First-principles data

At the one-shot HSE06 on r2SCAN+rVV10 orbitals and geometries level, a vacuum-separated Hf<sub>0.5</sub>Zr<sub>0.5</sub>O<sub>2</sub> (111) slab containing 3 cation planes and constructed from the nonpolar orthorhombic structure (space group Pbcn) (4.9 x 5.7 x 5.2 Å reference cell for hkl, interleaved Hf and Zr planes, uncovered surfaces) (remark: not checked against measurements; it may have no barrier to the lower form; only metastable; the k-mesh can miss a band edge) shows a χ (from bulk CBM, face with higher E<sub>vac</sub>) of 2.13 eV and an E<sub>vac</sub> − E<sub>CBM</sub>(bulk) at the face with the lower vacuum level of 2.04 eV.
According to one-shot HSE06 on r2SCAN+rVV10 orbitals and geometries, a free-standing HfO<sub>2</sub> slab (parent phase: tetragonal P42/nmc, orientation: (110), cation layers: 6) (symmetry-constrained bare slab at +3% biaxial strain, indexed to a 3.6 × 3.6 × 5.2 Å cell) (remark: not checked against measurements; keeps its phase only while its symmetry is held; the k-mesh can miss a band edge) has an electron affinity E<sub>vac</sub> − E<sub>C</sub> (bulk E<sub>C</sub>, avg. of both faces) of 2.44 eV.